{"compound": "hexagonal close-packed Ru", "system": "(0001) face, 12.7 Å slab", "method": "PBEsol", "work function [eV]": 5.14, "experiment": "work function 5.52 eV (single crystal, (0001) face, photoemission)"}
{"compound": "intermetallic CoCu2", "system": "thin (001)-oriented layer, thickness of about 11 Å, with substitution of the outermost Cu by Ag", "method": "PBEsol", "work function [eV]": 4.89}
{"compound": "Pb", "system": "thin (0001)-oriented layer, thickness of about 15 Å, with substitution of the outermost Pb by Ge", "method": "r²SCAN", "work function [eV]": 4.48}
{"compound": "PtNiGeSi", "space_group": "Pmc2_1", "system": "(0 1 0) face, 11.8 Å slab", "method": "PBEsol", "work function [eV]": 4.78}